First-principles data

| Compound | Space group | Theory | Result |
|---|---|---|---|
| Ba4OF6 | P63mc | r²SCAN | hole effective mass mh* in the (001) plane 20 m_0 |
| orthorhombic Li2 O7 Se2 | Pnma | r²SCAN shifted to the HSE06 gap | direct absorption onset at α = 1 μm⁻¹ 6.00 eV; theoretical absorption onset energy minus bandgap 0.71 eV; direct absorption onset at α = 10 μm⁻¹ 6.37 eV; direct absorption coefficient at 589 nm 0.00 per μm; ideal solar cell efficiency η (thickness L = 0.5 μm, direct absorption) 0.0 % |
| monoclinic Sb2 Sc6 Se3 Sn1 | C2/m | r²SCAN | Sb 5s PDOS per atom integrated over occupied states 1.6; occupied Sb 5s band center relative to the Fermi level -10.01 eV; Sb 5p PDOS per atom integrated over occupied states 4.0; occupied Sb 5p band center relative to the Fermi level -3.03 eV; Se 4p PDOS per atom integrated over occupied states 4.8; occupied Se 4p band center relative to the Fermi level -4.95 eV |
| monoclinic Pt2 Rh1 Sc8 | C2/m | r²SCAN | unscreened intraband plasma energy 1.79 eV; lowest unscreened intraband plasma energy over electric-field directions 1.51 eV; lowest plasmon excitation energy 12.90 eV; solar absorptance αs (opaque) 50 %; T_lum (film thickness 10 nm) 32 %; width of the energy range where the principal components of Re ε differ in sign 0.00 eV |
| tetragonal Au3 Ba2 Sb4 Zn1 | P-4m2 | r²SCAN+rVV10 | size of the Zn NMR quadrupolar coupling CQ 3.85 MHz; highest nuclear quadrupole resonance frequency of zinc 1.16 MHz |
| tetragonal Ni1 Zn1 Zr2 | P4/mmm | r²SCAN | maximum ρλ over the transport axes 34.3 ×10⁻¹⁶ Ω m² |
| triclinic F6 Hg1 Li1 Na2 | P1 | r²SCAN | magnitude of the Hg spin magnetic moment with spin-orbit coupling 0.33 Bohr magnetons; total spin magnetization with SOC 0.97 μB per formula unit |
| rhombohedral Ba1 F6 Ge1 | R-3 | r²SCAN | electron band mass 0.63 m_0 |